First-principles data

a 4-atom Ag cluster on bare NiAl(110), lowest form found, unreacted with the surface / r2SCAN+rVV10 (remark: this method missed its lab check; a larger cell may hold a lower, longer shape) / E$_b$ = [n E$_{adatom}$/slab − E$_{cluster}$/slab − (n − 1) E$_{slab}$]/n: 0.06 eV / ΔE for detaching one adatom to infinite separation on the surface: 0.06 eV / E/atom above the bulk metal: 0.26 eV / mean adsorption energy per atom relative to free atoms (positive = exothermic): 2.91 eV / energy required to break up into separate 2- and 2-atom clusters on the surface: 0.08 eV
a 2-atom Pt cluster on bare wurtzite ZnO(10-10), lowest form found, unreacted with the surface / r2SCAN+rVV10 (remark: this method missed its lab check) / E$_b$ = [n E$_{adatom}$/slab − E$_{cluster}$/slab − (n − 1) E$_{slab}$]/n: 0.62 eV / ΔE for detaching one adatom to infinite separation on the surface: 1.24 eV / E/atom above the bulk metal: 2.40 eV / mean adsorption energy per atom relative to free atoms (positive = exothermic): 3.71 eV
Rh_3 cluster on the clean ZrN(100) surface, lowest-lying isomer found, unreacted with the support / RPBE (remark: the same calculation in r2SCAN+rVV10 missed its lab check) / E$_b$ = [n E$_{adatom}$/slab − E$_{cluster}$/slab − (n − 1) E$_{slab}$]/n: 0.27 eV / E/atom above the bulk metal: 0.78 eV / mean adsorption energy per atom relative to free atoms (positive = exothermic): 4.21 eV
Co_4 cluster on a 1T-PtSe$_2$ monolayer, lowest-lying isomer found, unreacted with the support / r2SCAN+rVV10 (remark: this method missed its lab check; rests on an intact structure that is metastable against reacting with the surface; the heaped form may be barely stable, or a saddle) / E$_b$ = [n E$_{adatom}$/slab − E$_{cluster}$/slab − (n − 1) E$_{slab}$]/n: 0.48 eV / ΔE for detaching one adatom to infinite separation on the surface: 0.79 eV / mean adsorption energy per atom relative to free atoms (positive = exothermic): 2.84 eV / energy required to break up into separate 2- and 2-atom clusters on the surface: 1.56 eV
a 2-atom Cu cluster on Co(0001), lowest form found, unreacted with the surface / RPBE (remark: the same calculation in r2SCAN+rVV10 missed its lab check) / E$_b$ = [n E$_{adatom}$/slab − E$_{cluster}$/slab − (n − 1) E$_{slab}$]/n: 0.08 eV / ΔE for detaching one adatom to infinite separation on the surface: 0.16 eV / E/atom above the bulk metal: 0.44 eV / mean adsorption energy per atom relative to free atoms (positive = exothermic): 2.60 eV
Co 6-atom cluster supported on TiN(111) with a complete F layer occupying the next layer of N sites, lowest-lying isomer found, unreacted with the support / r2SCAN+rVV10 (remark: this method missed its lab check; a larger cell may hold a lower, longer shape; rests on an intact structure that is metastable against reacting with the surface; an idealized termination) / E$_b$ = [n E$_{adatom}$/slab − E$_{cluster}$/slab − (n − 1) E$_{slab}$]/n: 1.62 eV / ΔE for detaching one adatom to infinite separation on the surface: 3.08 eV / mean adsorption energy per atom relative to free atoms (positive = exothermic): 2.56 eV / energy required to break up into separate 4- and 2-atom clusters on the surface: 4.50 eV / energy required to break up into separate 3- and 3-atom clusters on the surface: 4.96 eV
Ni_2 cluster on the clean MgO(100) surface, lowest-lying isomer found, unreacted with the support / DFT-PBEsol (remark: the same calculation in r2SCAN+rVV10 missed its lab check) / E$_b$ = [n E$_{adatom}$/slab − E$_{cluster}$/slab − (n − 1) E$_{slab}$]/n: 0.64 eV / ΔE for detaching one adatom to infinite separation on the surface: 1.28 eV / E/atom above the bulk metal: 2.73 eV / mean adsorption energy per atom relative to free atoms (positive = exothermic): 2.73 eV
In_2 on Ru(0001)-(2×2)-O (0.25 ML, hcp sites), lowest-lying isomer found, unreacted with the support / r2SCAN+rVV10 (remark: this method missed its lab check; the slab's magnetism may be an artefact) / E$_b$ = [n E$_{adatom}$/slab − E$_{cluster}$/slab − (n − 1) E$_{slab}$]/n: 0.08 eV / ΔE for detaching one adatom to infinite separation on the surface: 0.16 eV / mean adsorption energy per atom relative to free atoms (positive = exothermic): 3.22 eV
Ti_4 supported on CH$_3$-passivated Si(111), every top-layer Si atom capped by a single CH$_3$, lowest-lying isomer found, unreacted with the support / HSE06+D3(BJ)//r2SCAN+rVV10 (remark: the same calculation in r2SCAN+rVV10 missed its lab check; an atom lies within the surface; includes the cost of raising sunken adatoms to the surface; a much lower form may have been missed; rests on an intact structure that is metastable against reacting with the surface; the program warned about an electronic state) / E$_b$ = [n E$_{adatom}$/slab − E$_{cluster}$/slab − (n − 1) E$_{slab}$]/n: -0.52 eV
Au_2 cluster adsorbed on Cu(100), lowest-lying isomer found, unreacted with the support / DFT-PBEsol (remark: the same calculation in r2SCAN+rVV10 missed its lab check) / E$_b$ = [n E$_{adatom}$/slab − E$_{cluster}$/slab − (n − 1) E$_{slab}$]/n: 0.09 eV / ΔE for detaching one adatom to infinite separation on the surface: 0.18 eV / E/atom above the bulk metal: -0.01 eV / mean adsorption energy per atom relative to free atoms (positive = exothermic): 3.74 eV
a 2-atom Rh cluster on hydroxylated α-Al2O3(0001), with 15.3 bridging OH per nm², lowest form found, unreacted with the surface / rev-vdW-DF2 (remark: the same calculation in r2SCAN+rVV10 missed its lab check) / E$_b$ = [n E$_{adatom}$/slab − E$_{cluster}$/slab − (n − 1) E$_{slab}$]/n: 0.99 eV / ΔE for detaching one adatom to infinite separation on the surface: 1.98 eV / E/atom above the bulk metal: 3.75 eV / mean adsorption energy per atom relative to free atoms (positive = exothermic): 2.36 eV
In_3 cluster on the clean GaN(10$\bar{1}$0) surface, lowest-lying isomer found, unreacted with the support / r2SCAN+rVV10 (remark: this method missed its lab check) / E$_b$ = [n E$_{adatom}$/slab − E$_{cluster}$/slab − (n − 1) E$_{slab}$]/n: 0.25 eV / ΔE for detaching one adatom to infinite separation on the surface: 0.58 eV / mean adsorption energy per atom relative to free atoms (positive = exothermic): 2.57 eV
3-atom Rh cluster on α-cristobalite SiO$_2$(101) at 4.9 F nm⁻², lowest-lying isomer found, unreacted with the support / rev-vdW-DF2 (remark: the same calculation in r2SCAN+rVV10 missed its lab check; an atom lies within the surface; rests on an intact structure that is metastable against reacting with the surface; the flat form isn't level) / E$_b$ = [n E$_{adatom}$/slab − E$_{cluster}$/slab − (n − 1) E$_{slab}$]/n: 1.53 eV / ΔE for detaching one adatom to infinite separation on the surface: 2.80 eV
a 6-atom Ni cluster on monolayer WS2, lowest form found, unreacted with the surface / r2SCAN+rVV10 (remark: this method missed its lab check) / E$_b$ = [n E$_{adatom}$/slab − E$_{cluster}$/slab − (n − 1) E$_{slab}$]/n: 0.16 eV / ΔE for detaching one adatom to infinite separation on the surface: 0.18 eV / E/atom above the bulk metal: 1.70 eV / mean adsorption energy per atom relative to free atoms (positive = exothermic): 3.15 eV / energy required to break up into separate 4- and 2-atom clusters on the surface: 0.35 eV / energy required to break up into separate 3- and 3-atom clusters on the surface: 0.28 eV
Co_3 cluster supported on a WSe$_2$ monolayer, lowest-lying isomer found, unreacted with the support / DFT-PBEsol (remark: the same calculation in r2SCAN+rVV10 missed its lab check; rests on an intact structure that is metastable against reacting with the surface) / E$_b$ = [n E$_{adatom}$/slab − E$_{cluster}$/slab − (n − 1) E$_{slab}$]/n: 0.39 eV / E/atom above the bulk metal: 2.72 eV / mean adsorption energy per atom relative to free atoms (positive = exothermic): 3.09 eV
W_2/Si$_{0.5}$Ge$_{0.5}$(100)-(2×1) with each surface dimer atom capped by one H, lowest-energy configuration found, surface reaction allowed / HSE06+D3(BJ)//r2SCAN+rVV10 (remark: the same calculation in r2SCAN+rVV10 missed its lab check; it reacts with the surface, and a lower structure may well be missing) / E$_b$ = [n E$_{adatom}$/slab − E$_{cluster}$/slab − (n − 1) E$_{slab}$]/n: 1.38 eV / mean adsorption energy per atom relative to free atoms (positive = exothermic): 5.39 eV
supported Mo_5 cluster on bare β-phase Si$_3$N$_4$(0001), lowest-lying isomer found, unreacted with the support / rev-vdW-DF2 (remark: the same calculation in r2SCAN+rVV10 missed its lab check; an atom lies within the surface; the surface is metastable, as it has a lower form) / E$_b$ = [n E$_{adatom}$/slab − E$_{cluster}$/slab − (n − 1) E$_{slab}$]/n: -0.03 eV / ΔE for detaching one adatom to infinite separation on the surface: -0.73 eV / E/atom above the bulk metal: 1.10 eV / mean adsorption energy per atom relative to free atoms (positive = exothermic): 5.66 eV / energy required to break up into separate 3- and 2-atom clusters on the surface: -1.71 eV
Sn_5 cluster adsorbed on Ta(110), lowest-lying isomer found, unreacted with the support / r2SCAN+rVV10 (remark: this method missed its lab check) / E$_b$ = [n E$_{adatom}$/slab − E$_{cluster}$/slab − (n − 1) E$_{slab}$]/n: 0.30 eV / ΔE for detaching one adatom to infinite separation on the surface: 0.19 eV / mean adsorption energy per atom relative to free atoms (positive = exothermic): 4.64 eV / energy required to break up into separate 3- and 2-atom clusters on the surface: 0.47 eV
Al_5 on clean distorted-cubic TaN(100), lowest-lying isomer found, unreacted with the support / DFT-PBEsol (remark: the same calculation in r2SCAN+rVV10 missed its lab check; a larger cell may hold a lower, longer shape; a soft, vacancy-free slab, unlike the real crystal) / E$_b$ = [n E$_{adatom}$/slab − E$_{cluster}$/slab − (n − 1) E$_{slab}$]/n: 0.25 eV / ΔE for detaching one adatom to infinite separation on the surface: 0.26 eV / E/atom above the bulk metal: 0.19 eV / mean adsorption energy per atom relative to free atoms (positive = exothermic): 3.62 eV / energy required to break up into separate 3- and 2-atom clusters on the surface: 0.07 eV
a 5-atom Ta cluster on monolayer MoS2, lowest form found, unreacted with the surface / r2SCAN+rVV10 (remark: this method missed its lab check; rests on an intact structure that is metastable against reacting with the surface) / E$_b$ = [n E$_{adatom}$/slab − E$_{cluster}$/slab − (n − 1) E$_{slab}$]/n: 2.42 eV / ΔE for detaching one adatom to infinite separation on the surface: 2.75 eV / E/atom above the bulk metal: 2.81 eV / mean adsorption energy per atom relative to free atoms (positive = exothermic): 5.50 eV
Ti_2 adsorbed on a 2D h-BN monolayer, lowest-lying isomer found, unreacted with the support / r2SCAN+rVV10 (remark: this method missed its lab check) / E$_b$ = [n E$_{adatom}$/slab − E$_{cluster}$/slab − (n − 1) E$_{slab}$]/n: 0.60 eV / ΔE for detaching one adatom to infinite separation on the surface: 1.21 eV / E/atom above the bulk metal: 3.44 eV / mean adsorption energy per atom relative to free atoms (positive = exothermic): 1.43 eV
a 3-atom Nb cluster on W(110), lowest form found, unreacted with the surface / DFT-PBEsol (remark: the same calculation in r2SCAN+rVV10 missed its lab check) / E$_b$ = [n E$_{adatom}$/slab − E$_{cluster}$/slab − (n − 1) E$_{slab}$]/n: 0.40 eV / ΔE for detaching one adatom to infinite separation on the surface: 0.70 eV / E/atom above the bulk metal: 0.22 eV
Ir_3 cluster adsorbed on Mo(110), lowest-lying isomer found, unreacted with the support / RPBE (remark: the same calculation in r2SCAN+rVV10 missed its lab check) / E$_b$ = [n E$_{adatom}$/slab − E$_{cluster}$/slab − (n − 1) E$_{slab}$]/n: 0.07 eV / ΔE for detaching one adatom to infinite separation on the surface: 0.23 eV / E/atom above the bulk metal: -0.23 eV / mean adsorption energy per atom relative to free atoms (positive = exothermic): 6.75 eV
Ir_3 cluster supported on a MoSe$_2$ monolayer, lowest-lying isomer found, unreacted with the support / rev-vdW-DF2 (remark: the same calculation in r2SCAN+rVV10 missed its lab check; rests on an intact structure that is metastable against reacting with the surface) / E$_b$ = [n E$_{adatom}$/slab − E$_{cluster}$/slab − (n − 1) E$_{slab}$]/n: 1.08 eV / ΔE for detaching one adatom to infinite separation on the surface: 2.44 eV